Simulation summary

Bᵢ in zinc blende gallium(III) arsenide (defect charge of -1) was studied in hybrid DFT (HSE06) (remark: from a small supercell, whose images affect the defect strongly), where its B–Ga distance (3rd to 4th nearest Ga atoms) equals 3.21 Å and its B–Ga stretching force constant for the 3rd to 4th nearest Ga atoms equals 0.3 eV/Å².